{"compound": "rhombohedral Hf2NbMn3", "space_group": "#166", "method": "MACE-MPA-0 (machine-learned potential)", "formation energy [eV atom⁻¹]": -0.20}
{"compound": "CuO2", "space_group": "P42/mnm", "method": "LDA", "formation energy [eV atom⁻¹]": -0.35}
{"compound": "trigonal NbMoSiC3", "space_group": "#156", "method": "mBEEF", "remark": "doubtful: it includes the strain energy of another functional's geometry", "formation energy [eV atom⁻¹]": 0.21}
{"compound": "orthorhombic WCo5PtAl", "space_group": "#38", "method": "MACE-MPA-0 (machine-learned potential)", "formation energy [eV atom⁻¹]": -0.17}
{"compound": "monoclinic NbWGaC", "space_group": "#6", "method": "GGA-PBEsol", "formation energy [eV atom⁻¹]": -0.33}
{"compound": "VSn2", "space_group": "Fddd", "method": "GGA-PBEsol", "formation energy [eV atom⁻¹]": -0.13}
{"compound": "monoclinic ZnPb2SnTe4", "space_group": "#10", "method": "GGA-PBEsol", "formation energy [eV atom⁻¹]": -0.26}
{"compound": "Cu2CdS4", "space_group": "I41/a", "method": "vdW-DF-cx", "formation energy [eV atom⁻¹]": -0.22}
{"compound": "rhombohedral PbSrSbBr", "space_group": "#160", "method": "LDA", "formation energy [eV atom⁻¹]": -1.16}
{"compound": "BaZr4O9", "space_group": "Pmmn", "method": "r²SCAN", "formation energy [eV atom⁻¹]": -3.65}
{"compound": "trigonal TiNi2Si6", "space_group": "#164", "method": "rev-vdW-DF2", "remark": "doubtful: it includes the strain energy of another functional's geometry", "formation energy [eV atom⁻¹]": -0.32}
{"compound": "Sn2HfS4Se2", "space_group": "C2/m", "method": "LDA", "remark": "doubtful: it includes the strain energy of another functional's geometry", "formation energy [eV atom⁻¹]": -0.80}
{"compound": "tetragonal CaFeSn", "space_group": "#129", "method": "LDA", "remark": "doubtful: it relaxed to a cell whose proportions differ from the given one's by over 8%", "formation energy [eV atom⁻¹]": -0.25}
{"compound": "monoclinic Be2Si2PAs3", "space_group": "#5", "method": "PBEsol+D3(BJ)", "remark": "doubtful: it includes the strain energy of another functional's geometry", "formation energy [eV atom⁻¹]": -0.21}
{"compound": "monoclinic SrMnNiGe2", "space_group": "#5", "method": "PET-OMat-S (machine-learned potential)", "formation energy [eV atom⁻¹]": -0.39}
{"compound": "Pb4Sn4Se2Te3S3", "space_group": "Pm", "method": "PET-OMAD-S (machine-learned potential)", "formation energy [eV atom⁻¹]": -0.39}
{"compound": "trigonal MgHg2Zn3Te6", "space_group": "#156", "method": "HSE", "formation energy [eV atom⁻¹]": -0.55}
{"compound": "tetragonal BeHg2ZnTe4", "space_group": "#115", "method": "GGA-PBEsol", "formation energy [eV atom⁻¹]": -0.22}
{"compound": "tetragonal Sr2GaTaO6", "space_group": "#87", "method": "WC", "remark": "doubtful: it includes the strain energy of another functional's geometry", "formation energy [eV atom⁻¹]": -2.85}
{"compound": "HfTiCo2B6", "space_group": "C2/m", "method": "r²SCAN+rVV10", "remark": "doubtful: it includes the strain energy of another functional's geometry", "formation energy [eV atom⁻¹]": -0.72}
{"compound": "monoclinic NaCuNiSe2", "space_group": "#8", "method": "GGA-PBEsol", "formation energy [eV atom⁻¹]": -0.44}
{"compound": "orthorhombic Cd2MgSe3", "space_group": "#71", "method": "r²SCAN", "formation energy [eV atom⁻¹]": -0.90}
{"compound": "trigonal Ga4Al2As3P3", "space_group": "#156", "method": "r²SCAN", "formation energy [eV atom⁻¹]": -0.55}
{"compound": "trigonal KCuMnCl6", "space_group": "#149", "method": "MACE-MPA-0 (machine-learned potential)", "formation energy [eV atom⁻¹]": -1.16}